* AlF<sub>2</sub>/Rh(100) adsorption system: optB88-vdW//rev-vdW-DF2 (remark: the same calculation in rev-vdW-DF2 missed its lab check) E<sub>form</sub> (ref. Al(s), HF(g), H<sub>2</sub>(g)) -4.44 eV